Simulation summary

crystal; symmetry; system; method; remark; result
AlB2-type MoB2; -; (10-11) slab, 4.1 Å thick layer; DFT-LDA; -; density of states within about 0.2 eV of the Fermi level 0.583 states/eV per atom
SrCaW2O8; I-4; -; SevenNet-l3i5 (machine-learned potential); -; bulk modulus 65 GPa
Ga15Ge2As10Sb3; Cm; close pair; DFT (PBE); doubtful: it includes the strain energy of another functional's geometry; interaction energy of the pair (negative for attraction) 0.063 eV
Ge1 Pd6 Si2; P31m; neutral palladium vacancy defect (4-fold site), 27-atom cell, chemical potentials of the pure elements; r2SCAN meta-GGA; -; formation energy 1.33 eV